| formula | symmetry | system | method | remark | result |
|---|---|---|---|---|---|
| Sr₁₆CdZn₇P₁₆ | P1, No. 1 | - | HSEsol | - | energy of formation -1.1 eV per atom |
| tetragonal CaTiO₃ | - | (3 1 0) surface plane | r²SCAN+rVV10 | - | surface energy 1.5 J/m² |
| Sn3Sb4 | R-3m | - | r²SCAN+rVV10 | - | net moment 0.0 μB per atom |
| Ru₂P | Pnma, No. 62 | - | r²SCAN | - | energy of formation -0.4 eV per atom |
| SrYNi | Cmcm, No. 63 | - | r²SCAN | - | energy of formation -0.2 eV per atom |
| DyPdTl | P6̄2m, No. 189 | hydrogen interstitial defect | r²SCAN | 4f moments left out | binding energy of one added H atom 0.39 eV; volume that one added H atom takes up 3.3 Å³; change of the cell's net moment with one H atom added 0.00 μB |
| LiSi | I41/a | (310) surface | r²SCAN | - | work function 3.7 eV |
| YMg₄Pd | Pmma, No. 51 | - | r²SCAN | - | net moment 0.0 μB per atom |
| Zr₃Ni₃Sb₄ | I4̄3d, No. 220 | - | r²SCAN | - | energy of formation -0.7 eV per atom |
| β-Ga₂O₃ | C2/m, No. 12 | cobalt atom occupying a gallium lattice site | r²SCAN, against HSE06's band edges | - | defect's donor level, below the conduction-band bottom 2.77 eV; depth of Co's deepest level 1.41 eV; defect's acceptor level, above the valence-band top 3.20 eV |
| HfZr3N2 | P-3m1 | - | GGA-PBEsol | - | bulk modulus 161 GPa |
| GeSiS4 | I-4 | Ni on Si's site | the study of a defect (r²SCAN, against HSE06's band edges) | - | defect's formation energy in mid-gap, under the growth that favours it 1.69 eV |
| Pb₃SnTe₄ | P4/mmm, No. 123 | - | r²SCAN+rVV10 | - | energy of formation -0.4 eV per atom |
| InI₂Br | P1, No. 1 | (0 1 1̄) surface plane | r²SCAN+rVV10 | - | surface energy 0.2 J/m² |
| Ba₇MgTa₁₆O₄₈ | Cm, No. 8 | - | B3LYP | - | volume 16 Å³ per atom |
| FeNi5Al2 | Pbam | - | r²SCAN | - | density 7.46 g/cm³; energy above competing phases 17 meV/atom; cohesive energy 4.78 eV/atom; states at Fermi level 0.45 per eV per atom |